Simulation summary

Hf1 O8 Ta2 Zr1 [Pmmm, No. 47] by GGA-PBE -> density of states N(E) averaged over approximately E$_{F}$ ± 0.4 eV 0.377 states/eV per atom